DFT results

RPBE predicts that a (11-20) film of In₂PAs (about 10 Å thick ({110} on the underlying cubic axes), with Sb for the outermost In) has a work function Φ of 4.3 eV. PBE predicts that a (110) film of TaC (about 10 Å thick, with Nb for the outermost Ta) has a work function Φ of 3.8 eV. optB86b-vdW gives the SrPd₂As₂ (100) surface (space group P4/nmm) (4.5 Å film) a work function Φ of 4.1 eV. vdW-DF-cx predicts that the (10-10) surface of Be2Cr (space group P63/mmc) (3.6 Å film) (remark: doubtful) has a work function Φ of 4.6 eV. PBE gives the Ag₂NiSn (100) surface (space group P4/nmm) (4.2 Å film) a work function Φ of 4.1 eV. PBE predicts that the EuGe2-type CaSi₂ (112̄0) surface (space group P3̄m1) (9.7 Å film) has a work function Φ of 4.2 eV. optB88-vdW gives the (100) surface of T′-La2CuO4 (space group I4/mmm) (7.9 Å film) a work function Φ of 4.8 eV. revPBE+D3(BJ) gives the (110) surface of Ag (space group Fm-3m) (7.1 Å film) a work function Φ of 4.0 eV. As measured, the (110) surface of Ag (Fm-3m) has a work function of 4.52 eV (single crystal, (110) face, photoelectric). rVV10 predicts that a sheet of YBr (space group P-3m1) (3 layers) has a work function Φ of 4.7 eV. PBEsol+D3(BJ) predicts that a sheet of In2GaSeS3 (space group P3m1) (1 layer) (remark: doubtful) has a work function Φ of 3.7 eV. LDA predicts that the OsS₂ (100) surface (space group Pnnm) (4.5 Å film) has a work function Φ of 5.3 eV. PBEsol predicts that Nb on the W site in a sheet of WSe₂ (8.33% Nb) has a work function Φ of 5.3 eV. PBEsol predicts that Bi substituting for Pt in a sheet of PtSe2 (14.3% Bi) has a work function Φ of 5.0 eV. r2SCAN gives a (010) film of NiGe (about 10 Å thick) a work function Φ of 4.7 eV. rev-vdW-DF2 gives Bi on the Hf site in a sheet of HfTiS₂Se₂ (25% Bi) (remark: doubtful) a work function Φ of 6.0 eV. PBEsol gives the Cu₃Al (100) surface (space group Pmmn) (4.2 Å film) a work function Φ of 4.7 eV.